## Y,F-codoped polar orthorhombic Hf$_{0.5}$Zr$_{0.5}$O$_2$ (Pca2₁) with Y on 6.25% of cation sites and F on 3.12% of anion sites, at zero stress, one Hf$_{15}$Zr$_{15}$Y$_2$O$_{62}$F$_2$ SQS realization, spatially uniform switching, roles of polar and spacer layers exchanged
DFT-LDA results
remark: the same calculation in r2SCAN+rVV10 missed its lab check; real films switch at far lower fields
intrinsic coercive field from the maximum slope of the switching path, forward: 12.6 MV/cm
intrinsic coercive field from the maximum slope of the switching path, backward: 8.8 MV/cm

## polar orthorhombic (Pca21) HfO2 with Ca on 6.25% of the cation sites and compensating vacancies on 3.12% of the O sites, stress-free, one quasi-random Hf30Ca2O62 cell, uniform polarization reversal through the tetragonal structure
DFT (PBEsol) results
remark: the same calculation in r2SCAN+rVV10 missed its lab check; the tetragonal structure is distorted; real films switch at far lower fields
intrinsic coercive field from the maximum slope of the switching path, forward: 14.7 MV/cm
intrinsic coercive field from the maximum slope of the switching path, backward: 9.7 MV/cm